Crystal	Symmetry	System	Functional	Remark	Result
wurtzite AlN	-	point defect Au_Al, charge q = +2, electron spin 1, symmetry ≈ C_3v	DD-PBE0 on HSE06 geometries	-	net spin on all the Al atoms 0.04 electrons; net spin on all the Au atoms 0.41 electrons; net spin on all the N atoms 1.55 electrons
amorphous Ga-Zn mixed oxide with a molar Ga-to-Zn ratio of 1:2	-	O atom (bonded to 1 Ga and 3 Zn; 3.04 Å from the defect) at an O vacancy holding one H (charge -1; as H on metal; the missing O was bonded to 1 Ga and 3 Zn; nearest metals Ga at 1.8 Å, Zn at 2.1 Å, Zn at 2.2 Å, Zn at 2.8 Å and Zn at 3.2 Å)	r²SCAN	such values missed their lab check; a learned potential made the glass; metals trap two of the electrons, and in HSE06 such forms are almost never as stable as charge +1	quadrupole coupling C_Q of ¹⁷O -2.04 MHz; field-gradient asymmetry η 0.71
glassy Ta3N5	-	reaction Ta-N + CH3OH → Ta-OCH3 + H-N of one molecule with one Ta-N bond, one typical reaction site, bond length 2.2 Å, first shell of the attacked Ta: 6 N, of the leaving N: 4 Ta at 97°, 112° and 122° to the bond	r2SCAN+rVV10	this method missed its lab check on reaction energies; a learned potential made the glass; other bonds change too; the search is unsure in glasses with a metal; the molecule splits at another bond first	free energy of reaction (each gas at 1 bar, 25 °C) 4.56 eV; free energy of reaction (each gas at 1 bar, 400 °C) 5.36 eV; free energy of reaction (each gas at 1 bar, 900 °C) 6.39 eV
vdW heterojunction of 1L MgBr2 on 1L GaSe with antiparallel AbbA-CbA stacking order	-	anion positions in capital letters, lowest plane first, strained to remove the lattice mismatch	HSE06 on r2SCAN+rVV10 geometries	not checked against measurements	valence band maximum relative to the vacuum above (at 0.21 of the way from Γ to K) -6.160 eV; share of the valence band maximum on layer 1 from the bottom 97 %; share of the valence band maximum on layer 2 from the bottom 3 %; conduction band minimum relative to the vacuum above (at Γ) -3.377 eV; share of the conduction band minimum on layer 1 from the bottom 98 %; share of the conduction band minimum on layer 2 from the bottom 2 %
surface reaction cyclo[CH(CH3)CH2N(CH3)2SiO](ads) → SiN(CH2CH(CH3)(O))(CH3)2(ads) on Ni(111)	-	-	rev-vdW-DF2	not checked against measurements	reaction energy (each species adsorbed separately) 1.00 eV
β-Si3N4(0001) with Cl and NH coverages of 6.0 and 6.0 nm⁻²	-	recoil ejection of SiCl from the surface, SiCl launched as a whole along the outward normal, its Si having 3 bonds to surface N and lying 1.80 Å below the outermost atom, 1.50 nm² surface cell, T = 0 K	r2SCAN molecular dynamics	not checked against measurements; a weaker kick already tears the group apart; the threshold for a recoil of one of its atoms alone could be quite different	threshold recoil energy (at which the Si leaves as Si) 32.3 eV
tetragonal SrTiO3	I4/mcm, No. 140	point defect Co_Ti, net spin moment: 3 μB for charge 0, 4 μB for charge -1, metastable defect configuration for charge 0	HSE06 + one-dimensional multiphonon theory	depends on the cell's size; may include a distortion of the host itself; from an extrapolated curve; other routes probably dominate; such values missed their lab check badly, and real capture can be far faster	direct multiphonon capture cross-section at 300 K (hole capture at charge -1) 9.4e-17 cm²; direct multiphonon capture cross-section at 150 K (hole capture at charge -1) 7.3e-17 cm²; direct multiphonon capture cross-section at 450 K (hole capture at charge -1) 1.2e-16 cm²; direct multiphonon capture coefficient at 300 K (hole capture at charge -1) 6.2e-10 cm³/s; activation energy of the capture cross-section near 300 K (hole capture at charge -1) 0.01 eV
zinc-blende GaP	F-43m, No. 216	point defect Pt_Ga, spin-polarized, total moment 1 μB at charge state -2 and 0 μB at charge state -3	HSE06 + one-dimensional multiphonon theory	such values missed their lab check badly, and real capture can be far faster	direct multiphonon capture cross-section at 300 K (electron capture at charge -2) 3.5e-18 cm²; direct multiphonon capture cross-section at 150 K (electron capture at charge -2) 5.7e-19 cm²; direct multiphonon capture cross-section at 450 K (electron capture at charge -2) 7.3e-18 cm²; direct multiphonon capture coefficient at 300 K (electron capture at charge -2) 6.6e-11 cm³/s; activation energy of the capture cross-section near 300 K (electron capture at charge -2) 0.05 eV
the reaction ZrCpCl3* → ZrCpCl2* + Cl* on Al-terminated D023-ZrAl3(110)	-	-	harmonic transition-state theory on r2SCAN+rVV10//rev-vdW-DF2	the same calculation in rev-vdW-DF2 missed its lab check on barriers	log10 of the forward rate constant in s⁻¹ (200 °C) 11.4; log10 of the forward rate constant in s⁻¹ (300 °C) 11.6; log10 of the forward rate constant in s⁻¹ (400 °C) 11.7; log10 of the backward rate constant in s⁻¹ (300 °C, per site at unit coverages) 6.8; log10 of the reaction probability per collision from the gas (300 °C) 0.0
AuAl2	Fm-3m	Mo migration by the vacancy mechanism, on Al's site, paired with a vacancy of Al	PBEsol on r2SCAN geometries	the same calculation in r2SCAN missed its lab check; may not be converged with the cell's size; a moment differs between the k-meshes	activation energy of diffusion at a fixed vacancy concentration 1.21 eV
iridium at the coincidence-lattice interface of copper (111) with the nitrogen-terminated (111) face of TiN	-	0.66 nm² of interface per solute atom, surface cell ratio 4:3, relative rotation 30°, residual TiN strain -2.4% / -2.4%	RPBE	the same calculation in r2SCAN missed its lab check; an idealized interface, with no sites tried inside the TiN	Rice-Wang change in the work of separation per solute atom (negative if embrittling) (solute on the TiN fracture surface) 1.77 eV
Hf0.25Zr0.75O2 with the monoclinic P21/c structure, Ga acceptors on 6.25% of the cation sublattice, O-site vacancies (1.56%) providing charge compensation	-	fully relaxed Zr23Hf7Ga2O63 supercell, one special quasi-random structure	PBEsol	-	mean static permittivity (at fixed strain) 19.8; lowest principal static permittivity (at fixed strain) 16.7; middle principal static permittivity (at fixed strain) 20.5; highest principal static permittivity (at fixed strain) 22.2
reaction Mo2N(s) + NH3(g) → 2 MoN(s) + 3/2 H2(g)	-	-	rev-vdW-DF2	not checked against measurements	electronic reaction energy -0.30 eV; reaction free energy with each gas at 1 bar (200 °C) -0.66 eV; reaction free energy with each gas at 1 bar (300 °C) -0.67 eV; reaction free energy with each gas at 1 bar (400 °C) -0.69 eV
NH2NH adsorbed on Mo(321) precovered with 5.4 I per nm²	-	1.11 nm² cell	rev-vdW-DF2	the layer rearranges into a higher form than its reference, and a lower one may exist	shortest bond from adsorbate N to surface Mo 2.15 Å; N-H bond length within the adsorbate 1.03 Å; N-N bond length within the adsorbate 1.45 Å
regular Ge-Ge bond decorated with 2 H near the Ge(001)/nitrided GeO2 interface	-	z = 1.1 Å into Ge, with z = 0 at interface 2	HSE06	one site in one model; not checked against measurements	binding energy (positive if bound) relative to 2 free H atoms (charge 0 before and after) 3.95 eV; binding energy (positive if bound) relative to 2 free H atoms (Fermi level at mid-gap of Ge) 3.95 eV; binding energy (positive if bound) relative to 2 free H atoms (Fermi level at the CBM of Ge) 3.95 eV
clean (010)-oriented NiSi surface (Pnma convention, b shorter than a and c)	-	C atom (bonded to 3 H and Si; one of 3 alike) of intact adsorbed SiMe3(OH), surface coverage 0.89 nm⁻²	r2SCAN on r2SCAN+rVV10 geometries	the thin slab distorts; the surface is metastable, as it has a lower form	Bader charge of C (ground state) -0.81 e; range of the initial-state C 1s shifts over the like atoms (highest less lowest) 0.17 eV